Pt2Ni2GeSi3 in Pm; DFT-PBEsol; volume 13.7 A^3/atom
Cs2TaNbO6 in P4/mmm; DFT-r2SCAN; stiffness matrix element C33 365.0 GPa; stiffness matrix element C44 123.3 GPa; ν_VRH 0.225; speed of sound (longitudinal, polycrystalline) 6.874 km/s; transverse sound velocity vt of the polycrystalline aggregate 4.098 km/s; θD^el 561.1 K